Computed values

P1 Sb1 Sn1 Zn1 in Cc, No. 9 by DFT-HSE06 → calculated band gap 0.9 eV
barium scandium oxide Ba2Sc2O5 in Pbam, No. 55, neutral barium monovacancy, in the barium-rich limit by DFT-r2SCAN → formation energy 8.6 eV
(312)-oriented cubic AlV2O4 surface by DFT-r2SCAN → surface energy 2.1 J/m²
Cs-Bi compound Cs3Bi4 in Immm, No. 71 by r2SCAN+rVV10 → net magnetic moment 0.0 μB per atom
Sr-Rh-Zn compound SrRh3Zn2 in P6/mmm, No. 191 by DFT-r2SCAN → bulk modulus 127 GPa
Rb2LiYF6 in Fm-3m by G0W0@r2SCAN → calculated band gap by G0W0 11.57 eV
NiTiWO6 in P42nm by r2SCAN+U → volume 11 Å³ per atom
ZnMnO3 in R-3 by r2SCAN+rVV10 → bulk modulus 202 GPa
Mg-Al compound Mg2Al7 in P-31m, No. 162, (2-1-11) surface plane by DFT-PBEsol → surface energy 0.8 J/m²
calcium indium oxide CaIn2O4 in Fd-3m, No. 227 by a search for surface states (r2SCAN) → calculated semilocal surface band gap 2.31 eV
Nd-Co-Al compound Nd2Co2Al in Immm, No. 71 by DFT-r2SCAN → bulk modulus 72 GPa
Y6MoO12 in R-3 by DFT-r2SCAN → density 5.33 g/cm³, energy above competing phases -1 meV/atom, cohesive energy 6.95 eV/atom
barium magnesium chloride Ba2MgCl6 in P2_12_12_1, No. 19 by r2SCAN+rVV10 → net magnetic moment 0.0 μB per atom
lithium lanthanum iron oxide LiLa2FeO6 in R-3, No. 148 by r2SCAN+U → formation energy -2.8 eV per atom
zinc indium telluride Zn3In2Te6 in R3, No. 146 by r2SCAN+rVV10 → density 5.71 g/cm³, energy above competing phases 19 meV/atom, cohesive energy 2.78 eV/atom
CaAl(HPO4)(PO4)·2H2O in P2_1, No. 4 by DFT-HSE06 → calculated least direct gap 7.15 eV
barium calcium aluminum fluoride BaCaAlF7 in P2/c, No. 13, (001) surface plane by DFT-r2SCAN → ionization potential 7.6 eV
As1 Mg2 N3 in Imm2, No. 44, ion: Cu, by: interstitial, directions: 1 by r2SCAN (on a learned potential's structures, which DFT didn't relax again where its forces were small, with any size correction from that potential's own relaxations) (remark: here with no correction for the supercell's size) → migration barrier for interstitial Cu along the easiest path 1.231 eV
As1 O3 Tl1 in R-3, No. 148 by DFT-HSE06 → calculated band gap 3.8 eV
scandium nickel germanide ScNi4Ge2 in P4_2/mnm, No. 136 by DFT-r2SCAN → density 7.64 g/cm³, energy above competing phases 24 meV/atom, cohesive energy 4.83 eV/atom, states at Fermi level 0.89 per eV per atom
monoclinic tridymite (SiO2) in Cc by DFT-HSE06 → calculated band gap 7.5 eV [experiment: SiO2 (amorphous, fused silica): band gap 9.0 eV (298 K)]
half-Heusler MgNiSb, temperature: 300 by DFT-r2SCAN → share of the heat-carrying phonons' scattering that is by four-phonon collisions at 300 K by the Boltzmann equation in r2SCAN 5.7 %, free path beyond which half of the heat is carried at 300 K by the Boltzmann equation in r2SCAN 38.6 nm
GeSiS3 in P21/c by DFT-r2SCAN → shear modulus 10 GPa, Young's modulus 24 GPa
Li1 N3 Si2 in Cmc2_1, No. 36 by r2SCAN+rVV10 → density 3.02 g/cm³, energy above competing phases -110 meV/atom, cohesive energy 5.64 eV/atom
Rb2KYF6 in P21/c by an estimate of Ce³⁺'s light (r2SCAN+U ΔSCF and a learned potential's force constants, scaled to measurement) → estimated energy of Ce³⁺'s 5d-4f emission 3.56 eV
Ag2 Se3 Sn1 Te1 Zn1 in Cm, No. 8 by DFT-HSE06 → complexity factor of the holes in HSE06 1.4, hole mass in HSE06, in the lightest direction 0.17 mₑ, hole mass in HSE06, in the heaviest direction 2.71 mₑ, least vertical distance from the holes' band to the next, near its edge, in HSE06 0.19 eV, assured complexity factor of the holes in HSE06 1.4, assured density-of-states mass of the holes in HSE06 0.49 mₑ
(101)-oriented Cl2 F2 Pb1 Ra1 surface in P4mm, No. 99 by DFT-r2SCAN → surface energy 0.4 J/m²
Ni-Pd compound Ni7Pd in Fm-3m, No. 225, (331) surface plane by DFT-r2SCAN → surface energy 2.2 J/m²
Hf1 N40 Si29 in Pm, No. 6 by DFT-HSE06 → calculated band gap with spin-orbit coupling 5.07 eV
hafnium tantalum aluminum carbide Hf3TaAl2C2 in P3m1, No. 156 by r2SCAN+rVV10 → net magnetic moment 0.0 μB per atom
Nb1 O24 P6 Sb1 Sn2 in R3, No. 146 by r2SCANh → net magnetic moment 0.0 μB per atom
Mn-Fe-Co compound MnFe2Co3 in P4/mmm, No. 123, (102) surface plane by DFT-r2SCAN → surface energy 2.8 J/m²